Computed values

bare rutile SnO2(110), ligand transfer O* + PCl3 → O-PCl2* + Cl*, which hands Cl to a top Sn atom (originally bonded to 5 O), 1.29 nm² cell | r2SCAN+rVV10 (remark: sensitive to the slab's thickness) | chlorine-tin distance in the transition-state geometry, for the bond that forms 2.61 Å | phosphorus-oxygen distance in the transition-state geometry, for the bond that forms 2.36 Å | P-Cl separation at the saddle point (bond broken in the reaction) 2.37 Å | lower bound on the magnitude of the transition-state imaginary frequency 103 1/cm